orthorhombic V3Si4As2 in C222, no. 21 | DFT (LDA) (remark: doubtful: it includes the strain energy of another functional's geometry) | formation energy: -0.4 eV/atom
monoclinic Mo2Sn2S5Se3 in Cm, no. 8 | revTPSS (remark: doubtful: it includes the strain energy of another functional's geometry) | formation energy: -0.4 eV/atom
trigonal Y2Ge2O5 in P-3m1, no. 164 | rev-vdW-DF2 | formation energy: -2.3 eV/atom
rhombohedral RuCoSi4 in R-3m, no. 166 | DFT-PBEsol | formation energy: -0.4 eV/atom
tetragonal Pb3SnTi2O9 in P4/mmm, no. 123 | DFT-PBE | formation energy: -1.9 eV/atom
tetragonal Re2RuB2 in P4/mbm, no. 127 | DFT-PBEsol | formation energy: -0.1 eV/atom
CaLuScTe2Se2 in P2/m | r2SCAN+SOC (remark: doubtful: it includes the strain energy of another functional's geometry) | formation energy: -1.8 eV/atom
Mn3GaN in Pm-3m | DFT-PBE | formation energy: -0.3 eV/atom